First-principles data

MgMn2SnO6 (R3)
functional: r2SCAN+rVV10
largest spin moment on one atom: 4.057 μB

KCrS2 (R3m)
functional: AM05
largest spin moment on one atom: 2.950 μB
expt.: KCrS2 (R-3m): ordered moment 3.04 μB (for Cr, powder neutron diffraction)

OsRuSrO₆ (P312), (112̄0) slab, 7.9-Å-thick slab
functional: HSE06 hybrid DFT
remark: doubtful
largest spin moment on one atom: 1.057 μB

Mn₂SrF₆ (P3̄1m), (101̄1) slab, 10.5-Å-thick slab
functional: HISS
remark: doubtful: the result may have an error that comes from the set-up or the analysis
largest spin moment on one atom: 4.470 μB

AlNiS₂ (I4̄2d)
functional: HSE06 hybrid DFT
largest spin moment on one atom: 0.933 μB

SmSeO₃Cl (Pnma), (010) slab, 7.1-Å-thick slab
functional: DFT (PBEsol)
largest spin moment on one atom: 4.941 μB

NpI₃ (neptunium(III) iodide) (P6₃/m)
functional: HISS
remark: not the ground state
largest spin moment on one atom: 3.898 μB

gamma-dinickel orthosilicate, W dopant on a Ni site (W_Ni), dopant: W, 25%
functional: r2SCAN meta-GGA
remark: doubtful: differences from other cells or methods may come from unequal k-meshes, smearings or other settings
largest spin moment on one atom: 1.618 μB

rocksalt plutonium telluride, (110) slab, 8.7-Å-thick slab
functional: HSEsol
largest spin moment on one atom: 5.523 μB

Cr₃Sn₂Se₈ (C2/m)
functional: HSE06 hybrid DFT
largest spin moment on one atom: 3.441 μB

MnSrF₅ (C2/c)
functional: GAM
remark: not the ground state
largest spin moment on one atom: 3.807 μB

Ba2BiTaO6 (R-3), La substituting for Ta, 1 in 4
functional: r2SCAN meta-GGA
largest spin moment on one atom: 0.204 μB